SnSi3 [P2/m] was studied in SevenNet-l3i5 (machine-learned potential), where its E$_{f}$ equals 0.13 eV per atom. Ir1 O4 Ti1 [No. 119] was studied in DFT (PBEsol), where its electronic density of states near the Fermi level (within about 0.2 eV) equals 0.598 states/eV per atom. Nb1 W6 (110) [No. 12] (13.2 Å film) was studied in DFT (PBEsol) (remark: doubtful: it includes the strain energy of another functional's geometry), where its specific surface energy equals 3.91 J/m2. A nanosheet of Bi1 Sb1 Te3 [No. 10] (2 layers) was studied in PBE+D3(BJ), where its calculated electronic band gap equals 0.46 eV. Br incorporated on the Te sublattice (BrTe) (site 3 of 8) in Mo3 Te8 Zr1 [No. 6] (1 in 16) was studied in r2SCAN+rVV10 (remark: doubtful: it includes the strain energy of another functional's geometry), where its ΔE$_{sub}$ equals -0.65 eV. Ge1 Ni1 Pd1 [No. 129] was studied in DFT (LDA), where its electronic density of states near the Fermi level (within about 0.2 eV) equals 0.178 states/eV per atom. ordered GaP$_{0.8}$As$_{0.2}$ (100) [No. 44] (7.9 Å film) was studied in PW91, where its ionisation energy equals 5.35 eV. Within DFT (PBE), Mo1 W2 (10-10) [No. 164] (7.7 Å film) is found to have an electronic density of states near the Fermi level (within about 0.2 eV) of 0.887 states/eV per atom. Within DFT (PBEsol), a neutral As vacancy (VAs) (site 4 of 5) in ordered Ga$_{0.8}$Al$_{0.2}$As [No. 8] (30-atom cell) (remark: doubtful) is found to have a total spin moment per cell of 0.113 Bohr magnetons and a largest on-site spin moment of 0.013 Bohr magnetons. Experimentally, undoped SiO2 (phase not stated) has a band gap of 9.0 eV (300 K). Within HSE06@PBE, a neutral O self-interstitial (O$_{i}$) in α-cristobalite SiO$_{2}$ (24-atom cell) is found to have a calculated largest gap near E$_{F}$ of 6.868 eV and a calculated energy of the lowest unoccupied state relative to the highest occupied state of 6.868 eV. Within DFT (PBE), Al1 N3 Sc2 [No. 12] is found to have an E$_{f}$ of -1.59 eV per atom. ordered Mg$_{0.8}$Zn$_{0.2}$O [No. 71] was studied in rigid-ion Morse (force field) (remark: without LO-TO splitting), where its ω$_{max}$(Γ) equals 677 cm⁻¹.